DFT results

1. Cs2TaBr2Cl2I2 (space group Fmmm): r2SCAN+SOC enthalpy of mixing ΔH_mix from the I4/mmm end members Cs₂TaCl₄I₂ and Cs₂TaBr₄I₂ -1.278 meV per atom
2. Cs₂TaBrCl₃I₂ (space group Fmm2): hybrid DFT (HSE06) enthalpy of mixing ΔH_mix from the I4/mmm end members Cs₂TaCl₄I₂ and Cs₂TaBr₄I₂ -11.25 meV per atom